1. In2Al5As6Sb [Cm], neutral As vacancy (site 1 of 6), 42-atom cell, from the pure elements: LDA (remark: doubtful: it includes the strain energy of another functional's geometry) ΔEf 4.24 eV
2. Ga4P3As [I-42m, No. 121]: r²SCAN a 5.507 Å, unit-cell parameter c 10.99 Å
3. silicon dioxide (SiO2) [P1, No. 1], Fe incorporated on the Si sublattice (site 4 of 4), 1-in-8 replacement: r²SCAN energy of substitution 6.34 eV
4. PrCoGe3 [I4mm, No. 107]: GGA-PBEsol total magnetic moment per atom 0.42 μB/atom
5. Ni5AuSn2 [Ama2, No. 40], neutral Au vacancy, 48-atom host supercell, chemical potentials taken from the elemental phases: PET-OMAD-S (machine-learned potential) ΔEf 0.29 eV
6. Cd4Zn2Se5Te [Cm, No. 8], neutral Cd self-interstitial, 36-atom host supercell, chemical potentials taken from the elemental phases: SevenNet-l3i5 (machine-learned potential) ΔEf 0.96 eV
7. RuRh, film with its surfaces parallel to the (10-11) planes, ~9 Å slab cut parallel to {20-21} of the hexagonal parent structure, with Ni occupying the outermost Rh sites: r²SCAN density of states within about 0.2 eV of the Fermi energy 1.226 states/eV per atom
8. Mg2ZnGa9 [P4/mmm, No. 123], neutral H interstitial defect, cell size N_atoms = 24: HISS density of states within about 0.4 eV of the Fermi energy 0.268 states/eV per atom